DFT results

Task: estimate the WC result for the (110) face of Cu (3.8 Å film) (remark: doubtful: it includes the strain energy of another functional's geometry).
Answer: specific surface energy 1.9 J/m²
In experiments on Cu (Fm-3m), the mean surface energy is 1.65 J/m² (solid-vapour).

Q: What does DFT-PBE give for the (110) surface of B2 RuTi (Pm-3m) (13.1 Å film)?
A: The specific surface energy is 2.6 J/m².

Task: estimate the revPBE+D3(BJ) result for the (110) face of SrCaPCl (P4/mmm) (6.1 Å film) (remark: doubtful: it includes the strain energy of another functional's geometry).
Answer: specific surface energy 0.5 J/m²

Task: estimate the PBE+D4 result for the (001) face of Li2HOI (Pnma) (6.5 Å film) (remark: doubtful: it includes the strain energy of another functional's geometry).
Answer: specific surface energy 0.3 J/m²

Q: What does PET-OMat-S (machine-learned potential) give for the (001) face of Ru2Al3 (I4/mmm) (21.4 Å film)?
A: The specific surface energy is 1.2 J/m².

Task: estimate the DFT-PBEsol result for the (100) surface of Fe2Ni3 (C2/m) (7.2 Å film) (remark: doubtful: it includes the strain energy of another functional's geometry).
Answer: specific surface energy 3.0 J/m²

Task: estimate the SevenNet-l3i5 (machine-learned potential) result for the (100) face of CoNi2Si6 (I4/mmm) (3.8 Å film).
Answer: specific surface energy 1.4 J/m²

Task: estimate the DFT-PBE result for the (110) surface of zinc-blende GaAs (F-43m) (12.2 Å film).
Answer: specific surface energy 0.6 J/m²
Experiment gives the (110) surface of GaAs (F-43m) a surface energy of 0.76 J/m² (single crystal, (110) face, double cantilever beam).

Task: estimate the PET-OMat-S (machine-learned potential) result for the (11-20) face of ZnAl3C3 (R3m) (5.1 Å film).
Answer: specific surface energy 1.7 J/m²

Task: estimate the DFT-PBEsol result for the (001) surface of Sc2GaN3 (I4/mmm) (6.6 Å film).
Answer: specific surface energy 1.1 J/m²

Q: What does revPBE give for the (100) face of monoclinic Ga2O3 (11.9 Å film) (remark: doubtful: it includes the strain energy of another functional's geometry)?
A: The specific surface energy is 0.3 J/m².

Q: What does DFT-PBE give for the (110) face of HfSiO4 (I41/amd) (11.7 Å film)?
A: The specific surface energy is 1.2 J/m².

Q: What does RPBE give for the (110) face of zinc-blende BSb (3.7 Å film) (remark: doubtful: it includes the strain energy of another functional's geometry)?
A: The specific surface energy is 0.8 J/m².

Task: estimate the PW91 result for the (001) surface of LiAlO2 (P41212) (9.4 Å film) (remark: doubtful: it includes the strain energy of another functional's geometry).
Answer: specific surface energy 1.6 J/m²

Task: estimate the MACE-MPA-0 (machine-learned potential) result for the (11-20) face of NaCrSe2 (R-3m) (3.8 Å film).
Answer: specific surface energy 0.4 J/m²

Q: What does SevenNet-l3i5 (machine-learned potential) give for the (11-20) face of MgZnO2 (P3m1) (4.9 Å film)?
A: The specific surface energy is 1.1 J/m².

Task: estimate the DFT-PBE result for the (10-10) surface of wurtzite CdSe (P63mc) (15.2 Å film).
Answer: specific surface energy 0.2 J/m²

Q: What does DFT-r2SCAN give for the (110) face of zinc-blende HgSe (13.0 Å film)?
A: The specific surface energy is 0.2 J/m².

Task: estimate the PET-OMat-S (machine-learned potential) result for the (010) face of Ti2IrCo2Al (Amm2) (3.8 Å film).
Answer: specific surface energy 1.9 J/m²

Q: What does MACE-MPA-0 (machine-learned potential) give for the (100) face of MnFe5 (P2/m) (9.6 Å film)?
A: The specific surface energy is 2.9 J/m².

Q: What does DFT-r2SCAN give for the (11-20) face of LuF3 (P-3m1) (7.7 Å film) (remark: doubtful: it includes the strain energy of another functional's geometry)?
A: The specific surface energy is 0.5 J/m².

Q: What does PET-OMAD-S (machine-learned potential) give for the (11-20) face of wurtzite MgO (5.0 Å film)?
A: The specific surface energy is 1.5 J/m².
When MgO (Fm-3m) is measured, the surface energy is 1.2 J/m² (single crystal, solid-vapour).

Task: estimate the PET-OMat-S (machine-learned potential) result for the (110) face of B2 MgLi (Pm-3m) (19.4 Å film).
Answer: specific surface energy 0.6 J/m²

Task: estimate the DFT-PBEsol result for the (100) face of NaCuSe (P4/nmm) (8.1 Å film).
Answer: specific surface energy 0.4 J/m²